At the r2SCAN molecular dynamics level, the recoil ejection of SiF2(OH) from the surface of HF-dosed α-cristobalite SiO₂(101) (3.7 nm⁻² HF on a surface with 4.9 nm⁻² F) (13.49 eV center-of-mass recoil of SiF₂(OH) along the outward normal, with its Si atom 1.03 Å below the highest atom and 1 Si-O bond to the substrate, cell area 1.63 nm², T = 0 K, one trajectory) shows a kinetic energy of the SiF2(OH) along the normal (at 10.3 fs) of 11.27 eV, a kinetic energy of the SiF2(OH) along the normal (at 20.8 fs) of 8.63 eV, a kinetic energy of the SiF2(OH) along the normal (at 32.06 fs) of 6.29 eV, a kinetic energy of the SiF2(OH) along the normal (at 46.43 fs) of 3.96 eV, a kinetic energy of the SiF2(OH) along the normal (at 65.93 fs) of 2.05 eV and a kinetic energy of the SiF2(OH) along the normal (at 91.43 fs) of 1.20 eV.